Computed values

Ge1 Pt3 Sr2 (R-3m, rhombohedral); MACE-MPA-0 (machine-learned potential); cell volume per atom: 20 A^3/atom